compound & case & functional & remark & result \\
\hline
α-cristobalite SiO$_{2}$(101) with a single-silanol density of 4.9 nm⁻² & band of the Si-O stretch of OH bonded to Hf and Si (one mode per cell) at the reacting site after the step O-HfCl3* + glycol → O-HfCl2(OCH2CH2OH)* + HCl (earlier: HfCl4 binds at O-H and loses Cl as HCl), cell covering 1.6 square nanometres & r²SCAN+rVV10 & the product may have lower forms & mean length of the stretching bonds 1.676 Å; Cartesian force constant between the bond's two atoms (along the bond) 18.8 eV/Å² \\
amorphous InGaZnO$_{4}$ surface model (OH coverage = 6.9 nm⁻²) & band of the antisymmetric Zn-O stretch of O bonded to Hf and two Zn (one mode per cell) at the reacting site before the step O-H* + O-HfCl3* → (O)2HfCl2* + HCl (earlier: HfCl4 binds at O-H and loses Cl as HCl), cell covering 1.2 square nanometres & PBEsol & one small patch, and a learned potential made the glass & mean length of the stretching bonds 1.964 Å \\
Si(100)-(2×1), with one NH2 and one H on each dimer, and every NH2 on the same side of the row & band of the N-H stretch of NH bonded to Hf and Si (one mode per cell) at the reacting site after the step N-H* + Hf(NEtMe)4 → N-Hf(NEtMe)3* + HNEtMe, 1.2 nm² cell & PBEsol & the product may have lower forms & mean length of the stretching bonds 1.028 Å \\
β-Si3N4(0001) with 6.0 NH2 and 6.0 NH per nm² & band of the symmetric N-H stretch of weakly hydrogen-bonded NH2 bonded to Hf and Si (the lower in wavenumber of 2 such; one mode per cell) at the reacting site before the step N-HfCl(NH2)2* + NH3 → N-Hf(NH2)3* + HCl (earlier: HfCl4 binds at N-H and loses Cl as HCl, then NH3 replaces the grafted group's Cl with NH2, releasing HCl (twice)), 1.5 nm² cell & rev-vdW-DF2 & - & mean length of the stretching bonds 1.031 Å \\